indium grain boundary diffusion in fcc copper at the Σ9 (221)[1-10] symmetric tilt GB / RPBE (remark: the same calculation in r2SCAN missed its lab check) / Em(In_Cu–V_Cu) along [1-10] 0.76 eV / In interstitial/interstitialcy migration energy, [1-10] direction 0.44 eV